crystal	system	theory	remark	result
bond cleavage in Mo(NH)(CO)3* yielding MoN(CO)3* and H* on the Mo/N-terminated (001) facet of β-phase Mo2N	-	optB88-vdW//rev-vdW-DF2	the same calculation in rev-vdW-DF2 missed its lab check	E_a from the adsorbed reactant 1.49 eV
Ru–F bond cleavage in adsorbed RuF, leaving Ru* and F*, on RuAl(100) with Al termination	-	optB88-vdW//rev-vdW-DF2	the same calculation in rev-vdW-DF2 missed its lab check; an earlier saddle may be higher; the top lies below the separated reactants or products	E_a from the adsorbed reactant -0.06 eV
reaction Ru(EtCp)(dmpd)* → Ru(cyclo[C(CHCH3)CHCHCHCH])(dmpd)* + H* on Ru(0001) precovered with 5.0 H per nm²	1.59 nm² cell, dmpd: 2,4-dimethylpentadienyl	optB88-vdW//rev-vdW-DF2	the same calculation in rev-vdW-DF2 missed its lab check on clean surfaces' barriers; the search may have missed a lower arrangement of the layer	E_a from the adsorbed reactant 0.44 eV; ΔΔE_TS (covered − clean, each vs. gas phase) 0.05 eV
Mo(CO)2* fragmentation step giving Mo(CO)* + CO* on an Mo(111) slab	-	optB88-vdW//rev-vdW-DF2	the same calculation in rev-vdW-DF2 missed its lab check; the saddle has no imaginary mode on a rigid slab	E_a from the adsorbed reactant 0.36 eV
elementary step SiHOCH3* + * → CH3O* + SiH* on Si-terminated TaSi2(10-12)	-	rev-vdW-DF2	this method missed its lab check; the surface itself rearranges	E_a from the adsorbed reactant 0.17 eV
reaction P2* → 2 P* on Ru/Si-terminated CsCl-type RuSi(110)	-	RPBE//rev-vdW-DF2	-	E_a from the adsorbed reactant 0.51 eV
SiHI2* dissociation to SiHI* + I* over the hexagonal MoSi2(10-11) surface with Si termination	-	optB88-vdW//rev-vdW-DF2	the same calculation in rev-vdW-DF2 missed its lab check; the surface itself rearranges; an adsorbate has partly split	E_a from the adsorbed reactant 0.10 eV
CH3C(C)(CH3)NH2* fragmentation step giving CH3C(C)CH3* + NH2* on an Rh(111) slab	-	r2SCAN+rVV10//rev-vdW-DF2	the same calculation in rev-vdW-DF2 missed its lab check; the slab's lower magnetic state isn't used	E_a from the adsorbed reactant 1.16 eV
chlorine loss from adsorbed TiCl2 (TiCl2* → TiCl* + Cl*) on the Si/Ti-terminated C54-TiSi2(131) slab with bulk axes a < b < c	-	optB88-vdW//rev-vdW-DF2	the same calculation in rev-vdW-DF2 missed its lab check; the saddle has no imaginary mode on a rigid slab	E_a from the adsorbed reactant 1.16 eV
the reaction TiCp(NH)Cl2* → Ti(HCl)CpNCl* on N/Ti-terminated TiN(100)	-	r2SCAN+rVV10//rev-vdW-DF2	the same calculation in rev-vdW-DF2 missed its lab check; only an estimate, as no saddle converged; the top lies below the separated reactants or products	E_a from the adsorbed reactant 2.47 eV
IrO(CH2CHCH2)* fragmentation step giving IrO* + CH2CHCH2* on an Ir(111) slab	-	rev-vdW-DF2	this method missed its lab check	E_a from the adsorbed reactant 0.41 eV
reaction Ir(cyclo[C(CHCH3)CHCHCHCH])* → Ir* + cyclo[C(CHCH3)CHCHCHCH]* on Si-terminated IrSi(011) (axes b < a < c)	-	optB88-vdW//rev-vdW-DF2	the same calculation in rev-vdW-DF2 missed its lab check; the saddle is mainly another motion than the bond's breaking	E_a from the adsorbed reactant 1.61 eV
SiF2N(CH3)2(ads) → N(CH3)2(ads) + SiF2(ads) on mixed-terminated (Ni/Si) NiSi(111)	-	r2SCAN+rVV10//rev-vdW-DF2	the same calculation in rev-vdW-DF2 missed its lab check	E_a from the adsorbed reactant 0.89 eV
adsorbed-state conversion of Hf(NH)I3 into Hf(HI)NI2 on (100)-oriented HfN with hafnium/nitrogen surface termination	-	optB88-vdW//rev-vdW-DF2	the same calculation in rev-vdW-DF2 missed its lab check; the program warned about an electronic state	E_a from the adsorbed reactant 3.26 eV
splitting of chemisorbed SiI3CH3 into adsorbed SiI2CH3 and an iodine adatom on Si-terminated Mo3Si(110)	-	r2SCAN+rVV10//rev-vdW-DF2	the same calculation in rev-vdW-DF2 missed its lab check	E_a from the adsorbed reactant 0.14 eV; apparent activation barrier, referenced to the gas-phase reactant -1.95 eV
reaction Ni(Me-amd)* → Ni(CH3NC(CH3)NCH2)* + H* on Al/Ni-terminated NiAl(110)	Me-amd: N,N'-dimethylacetamidinate	optB88-vdW//rev-vdW-DF2	the same calculation in rev-vdW-DF2 missed its lab check	E_a from the adsorbed reactant 1.24 eV
surface reaction Al(CH3CH(CH2)CH3)Br2(ads) → AlBr2(ads) + CH3CH(CH2)CH3(ads) on Al-terminated γ-TiAl(110)	-	RPBE//rev-vdW-DF2	the saddle has no imaginary mode on a rigid slab	E_a from the adsorbed reactant 0.36 eV; apparent activation barrier, referenced to the gas-phase reactant -0.46 eV
the reaction CH3CHCHC* → CH3CCHC* + H* on Si-terminated HfSi(210) (axes b < c < a)	-	rev-vdW-DF2	this method missed its lab check	E_a from the adsorbed reactant 1.06 eV
reaction Al(C2H5)(acac)* → Al(acac)* + C2H5* on Al/Sc-terminated Al3Sc(111)	acac: acetylacetonate	optB88-vdW//rev-vdW-DF2	the same calculation in rev-vdW-DF2 missed its lab check	E_a from the adsorbed reactant 1.06 eV
the reaction CH3C(CH2)N* → CH3C(CH)N* + H* on Al-terminated Al3Ta(110)	-	optB88-vdW//rev-vdW-DF2	the same calculation in rev-vdW-DF2 missed its lab check	E_a from the adsorbed reactant 1.40 eV
the reaction BC* → B* + C* on Al/Ir-terminated IrAl(110)	-	rev-vdW-DF2	this method missed its lab check	E_a from the adsorbed reactant 1.29 eV
RhCl(PF3)(ads) → RhCl(ads) + PF3(ads) on mixed-terminated (Al/Rh) RhAl(110)	-	rev-vdW-DF2	this method missed its lab check	E_a from the adsorbed reactant 0.82 eV
CH3CH2CH_ads → CH3CH2C_ads + H_ads on aluminum-terminated theta-phase CuAl2(001)	-	r2SCAN+rVV10//rev-vdW-DF2	the same calculation in rev-vdW-DF2 missed its lab check; the surface itself rearranges	E_a from the adsorbed reactant 1.57 eV
decomposition of surface-bound CH3C(CH3)OH to surface-bound CH3C(CH2)OH and hydrogen adatom on Ni(111)	-	rev-vdW-DF2	this method missed its lab check	E_a from the adsorbed reactant 0.57 eV